Simulation summary

We ran PBEsol on HSE06 geometries on the Si_Hf–Oᵢ center in HfO₂ [Pca2₁] (charge +1, spin 1/2, about C1 symmetry, nucleus: O with 1 O at 1.31 Å and 2 Hf at 2.25 to 2.26 Å, 1.31 Å from the atom with the most spin) (remark: the electron may be partly the host's own) and found that its isotropic ¹⁷O hyperfine constant A_iso is -11.5 MHz, its ¹⁷O anisotropic hfi parameter (A∥ − a)/2 is -45.9 MHz, its ¹⁷O quadrupole coupling constant is -14.5 MHz and its Voronoi spin population of the atom is 0.264 electrons.
We ran r2SCAN on HSE06 geometries on Ca on Zr's site next to Si on Zr's site in monoclinic ZrO2 [P21/c] (charge -1, spin 1/2, about C1 symmetry, nucleus: O with 1 Si at 1.69 Å, 1 Zr at 2.16 Å and 1 Ca at 2.61 Å, 2.13 Å from the atom with the most spin) (remark: this charge is never the stable one; in a test radical the isotropic part was over 25% off the all-electron value) and found that its isotropic ¹⁷O hyperfine constant A_iso is -84.8 MHz and its ¹⁷O anisotropic hfi parameter (A∥ − a)/2 is -53.1 MHz.
When Na_Al in α-Al₂O₃ [R-3c] (charge 0, spin 1, about C1 symmetry, nucleus: O with 4 Al at 1.84 to 2.05 Å, 2.77 Å from the atom with the most spin) is calculated with r2SCAN on HSE06 geometries (remark: in a test radical the isotropic part was over 25% off the all-electron value), the isotropic ¹⁷O hyperfine constant A_iso is -2.23 MHz and the ¹⁷O anisotropic hfi parameter (A∥ − a)/2 is -2.19 MHz.
We ran r2SCAN on HSE06 geometries on the F_O–V_Mg center in B1 MgO (charge +1, spin 1, about Cs symmetry, nucleus: O with 5 Mg at 2.12 to 2.23 Å, with the most spin) (remark: HSE06, which gave the structure, may spread the hole too far; in a test radical the isotropic part was over 25% off the all-electron value) and found that its isotropic ¹⁷O hyperfine constant A_iso is -38.1 MHz and its ¹⁷O anisotropic hfi parameter (A∥ − a)/2 is -44.9 MHz.
When the Fe_Ga–Sn_Ga center in β-Ga₂O₃ (charge +1, spin 5/2, on the Ga site with 6 O at a mean 2.00 Å and the Ga site with 6 O at a mean 2.00 Å, about C1 symmetry, nucleus: O with 3 Ga at 1.87 to 2.08 Å and 1 Fe at 2.12 Å, 2.12 Å from the atom with the most spin) is calculated with PBEsol on HSE06 geometries, the isotropic ¹⁷O hyperfine constant A_iso is -9.82 MHz, the ¹⁷O anisotropic hfi parameter (A∥ − a)/2 is -2.70 MHz, the ¹⁷O quadrupole coupling constant is -2.45 MHz and the Voronoi spin population of the atom is 0.090 electrons.
When the Hf_Y–Hᵢ center in C-type Y₂O₃ (charge +1, spin 1/2, on the Y site with 6 O at a mean 2.28 Å, about C1 symmetry, nucleus: O with 4 Y at 2.24 to 2.32 Å and 1 H at 2.55 Å, 2.55 Å from the atom with the most spin) is calculated with PBEsol on HSE06 geometries (remark: this charge is never the stable one), the isotropic ¹⁷O hyperfine constant A_iso is -8.73 MHz, the ¹⁷O anisotropic hfi parameter (A∥ − a)/2 is -8.10 MHz, the ¹⁷O quadrupole coupling constant is -1.06 MHz and the Voronoi spin population of the atom is 0.050 electrons.
We ran r2SCAN on HSE06 geometries on the F_O–V_O center in ZrSiO₄ [I4₁/amd] (charge 0, spin 1/2, about Cs symmetry, nucleus: O with 1 Si at 1.68 Å and 2 Zr at 2.13 to 2.27 Å, 1.68 Å from the atom with the most spin, mean of 2 alike) (remark: this charge is never the stable one; in a test radical the isotropic part was over 25% off the all-electron value) and found that its isotropic ¹⁷O hyperfine constant A_iso is -4.92 MHz and its ¹⁷O anisotropic hfi parameter (A∥ − a)/2 is -2.46 MHz.
When Rh_Hf in ordered Hf₀.₅Zr₀.₅O₂ [Pc] (polar orthorhombic phase, Hf and Zr in alternate (001) planes, charge 0, spin 1/2, about C1 symmetry, nucleus: O with 1 Hf at 2.02 Å and 2 Zr at 2.02 to 2.13 Å, 2.81 Å from the atom with the most spin) is calculated with HSE, the isotropic ¹⁷O hyperfine constant A_iso is -6.91 MHz, the ¹⁷O anisotropic hfi parameter (A∥ − a)/2 is -2.61 MHz, the Voronoi spin population of the atom is 0.016 electrons, the s-orbital spin population in the atom's PAW sphere is 0.001 electrons and the atomic p spin population ρ_p (PAW sphere) is 0.012 electrons.